| compound | symmetry | method | remark | result |
|---|---|---|---|---|
| ScPd8Bi2 | C2/m | r²SCAN | - | formation energy -0.44 eV/atom |
| RbTlBeF4 | P21/m | r²SCAN | - | theoretical VBM–CBM gap 5.41 eV |
| tetragonal AsScTe | P4/nmm, tetragonal | r²SCAN | - | absorptive part ε_2 of the interband dielectric function averaged from 800 to 2500 nm 20 |
| Fe5IrPt2 | I4/mmm | r²SCAN | - | electronic density of states at the Fermi level N(E_F) 0.76 per eV per atom |
| monoclinic neodymium holmium sulfide (NdHo3S6) | P21/m, monoclinic | r²SCAN | - | hole eff. mass (3° from [10−1]) 0.35 m_0; m*_h,b 1.4 m_0; hole eff. mass (4° from [101]) 2.0 m_0 |
| tetragonal copper magnesium chromium oxide (CuMg30CrO32) | P4/mmm, tetragonal | r²SCAN+U | - | spacing between the uppermost valence band and the next one of like spin 0.19 eV; separation of the valence-band edges of the two spin channels 0.03 eV |
| hexagonal hafnium germanide (Hf2Ge) | P-62m, hexagonal | r²SCAN | - | bulk modulus B_0 140 GPa |
| tetragonal intermetallic Ti5AlSn2 | I4/mcm, tetragonal | r²SCAN | - | average Bader volume per Ti atom 13.3 Å^3; average Bader volume per Al atom 21.0 Å^3; average Bader volume per Sn atom 28.6 Å^3 |
| triclinic Cl8Ge2PuRb | P-1, triclinic | r²SCAN+rVV10 shifted to the HSE06 gap | - | direct absorption edge (α = 1 μm⁻¹) 3.62 eV; theoretical onset energy in excess of the band gap E_g 0.31 eV; direct absorption edge (α = 10 μm⁻¹) 5.14 eV; optical absorption coefficient for vertical transitions at a wavelength of 589 nm 0.00 per μm; photovoltaic efficiency limit of a 0.5 μm film from direct optical transitions 0.5 % |
| orthorhombic BrNpSe | Pmmn, orthorhombic | r²SCAN+rVV10 shifted to the HSE06 gap | - | theoretical onset energy in excess of the band gap E_g 0.03 eV; direct absorption edge (α = 10 μm⁻¹) 2.54 eV; optical absorption coefficient for vertical transitions at a wavelength of 589 nm 0.00 per μm; photovoltaic efficiency limit of a 0.5 μm film from direct optical transitions 14.1 % |
| hexagonal niobium platinum silicide (NbPtSi) | P-62m, hexagonal | r²SCAN | - | theoretical VBM–CBM gap 0.00 eV |
| cubic intermetallic YMgAgGa | F-43m, cubic | r²SCAN | metallic, and in good metals electrons carry most of the heat | K/μ 2.29; P-wave velocity V_P 4.37 km s⁻¹; v_t 2.29 km s⁻¹; average acoustic velocity 2.57 km s⁻¹; Debye characteristic temperature 279 K; glass limit of κ_lat 0.66 W/m-K |
| trigonal intermetallic ScRu3Sn2 | P-3m1, trigonal | r²SCAN | - | intensity reflection coefficient at 450 nm 44 %; intensity reflection coefficient at 550 nm 46 %; intensity reflection coefficient at 633 nm 47 %; intensity reflection coefficient at 650 nm 46 % |
| rhombohedral As3SbSc8Te4 | R-3m, rhombohedral | r²SCAN | - | imaginary dielectric function ε_2 (interband only) at 0.5 eV 7.8; imaginary dielectric function ε_2 (interband only) at 0.75 eV 4.5; imaginary dielectric function ε_2 (interband only) at 1 eV 5.6; imaginary dielectric function ε_2 (interband only) at 1.25 eV 7.9; imaginary dielectric function ε_2 (interband only) at 1.5 eV 9.0; imaginary dielectric function ε_2 (interband only) at 2 eV 8.3 |
| trigonal As2CsO8U | P-3m1, trigonal | r²SCAN+U | - | cell volume per atom 20.5 Å^3/atom |
| monoclinic intermetallic AuZn11In | C2/m, monoclinic | r²SCAN | - | Re ε_r at 633 nm wavelength -37; imaginary relative permittivity (2nk) at 633 nm 28 |
| trigonal strontium lanthanum palladium arsenide (SrLaPd2As2) | P-3m1, trigonal | r²SCAN | - | C11 162 GPa; C12 90.8 GPa; C13 38.7 GPa; C33 112 GPa; C44 32.5 GPa; C14 -4.2 GPa |
| triclinic AgO8PdS2 | P-1, triclinic | r²SCAN | - | C24 -1.9 GPa; C25 5.2 GPa; C26 -0.8 GPa; C34 5.8 GPa; C35 3.1 GPa; C36 0.5 GPa |
| CaCoRuC2 | I-4m2 | r²SCAN | - | electronic density of states at the Fermi level N(E_F) 0.36 per eV per atom |
| trigonal rubidium thallium selenide (RbTlSe) | P3m1, trigonal | r²SCAN+rVV10 shifted to the HSE06 gap | - | long-wavelength refractive index 2.43; electronic dielectric constant 5.88; n(589 nm) 2.87; long-wavelength birefringence 0.109; refractive-index anisotropy at 589 nm 0.090; direct absorption edge (α = 1 μm⁻¹) 2.12 eV |
| K3FeO3 | C2/m | r²SCAN+U | - | spacing between the uppermost valence band and the next one of like spin 0.23 eV |
| orthorhombic tantalum vanadium boride (TaV4B6) | Cmmm, orthorhombic | r²SCAN | - | imaginary dielectric function ε_2 (interband only) at 3 eV 17; imaginary dielectric function ε_2 (interband only) at 5 eV 11 |
| orthorhombic AgS2ScSeSn | Cmcm, orthorhombic | r²SCAN | - | average Bader volume per Ag atom 21.5 Å^3; average Bader volume per Sc atom 10.3 Å^3; average Bader volume per Sn atom 23.0 Å^3; average Bader volume per Se atom 27.8 Å^3; average Bader volume per S atom 28.5 Å^3 |
| hexagonal magnesium ruthenium telluride (Mg6RuTe2) | P-62m, hexagonal | r²SCAN | - | nearest-neighbour bond length d(Mg–Ru) 2.68 Å; nearest-neighbour bond length d(Mg–Te) 3.02 Å |